DFT results

La2AgCu (space group P4/mmm); DFT-PBEsol; second-order elastic constant C13 50.43 GPa; second-order elastic constant C33 62.06 GPa; second-order elastic constant C44 25.41 GPa; intraband plasma frequency ωp (isotropic average) 4.615 eV; unscreened plasma energy in the basal plane 4.776 eV; intraband plasma energy for polarisation parallel to the c axis 4.276 eV
rhombohedral Sr-Ca-Ni-Ga compound SrCaNiGa (space group R3m); DFT-PBEsol; second-order elastic constant C13 14.28 GPa; second-order elastic constant C33 28.56 GPa; second-order elastic constant C44 6.34 GPa; intraband plasma frequency ωp (isotropic average) 4.109 eV; unscreened plasma energy in the basal plane 4.330 eV; intraband plasma energy for polarisation parallel to the c axis 3.629 eV
trigonal Be2Cd2S3Se (space group P3m1); DFT-PBEsol; second-order elastic constant C13 44.64 GPa; second-order elastic constant C33 168.3 GPa; second-order elastic constant C44 24.29 GPa; Poisson's ratio (Hill) 0.320; polycrystalline P-wave velocity 4.835 km/s; aggregate shear-wave velocity VS 2.490 km/s
rhombohedral Lu-Co-Ni compound Lu2CoNi3 (space group R-3m); DFT-PBEsol; second-order elastic constant C13 100.9 GPa; second-order elastic constant C33 252.1 GPa; second-order elastic constant C44 55.35 GPa; largest on-site spin moment 0.345 Bohr magnetons; Poisson's ratio (Hill) 0.321; polycrystalline P-wave velocity 4.459 km/s
tetragonal Ga5PAs4 (space group I-4); DFT-PBEsol; second-order elastic constant C13 51.28 GPa; second-order elastic constant C33 114.4 GPa; second-order elastic constant C44 57.34 GPa; Poisson's ratio (Hill) 0.242; theoretical Vickers hardness (Hv, empirical model) 6.813 GPa; polycrystalline P-wave velocity 5.095 km/s
rhombohedral indium scandium aluminum nitride InScAl3N5 (space group R3m); DFT-PBEsol; second-order elastic constant C13 91.74 GPa; second-order elastic constant C33 355.8 GPa; second-order elastic constant C44 39.36 GPa; Poisson's ratio (Hill) 0.330; polycrystalline P-wave velocity 7.785 km/s; aggregate shear-wave velocity VS 3.924 km/s
hexagonal titanium telluride TiTe (space group P-6m2); DFT-r2SCAN; second-order elastic constant C13 68.48 GPa; second-order elastic constant C33 212.5 GPa; second-order elastic constant C44 94.15 GPa; Poisson's ratio (Hill) 0.227; polycrystalline P-wave velocity 5.096 km/s; aggregate shear-wave velocity VS 3.027 km/s
TiAlC2 (space group P4/mmm); DFT (LDA); second-order elastic constant C13 134.5 GPa; second-order elastic constant C33 417.2 GPa; second-order elastic constant C44 82.08 GPa; Poisson's ratio (Hill) 0.292; polycrystalline P-wave velocity 9.607 km/s; aggregate shear-wave velocity VS 5.205 km/s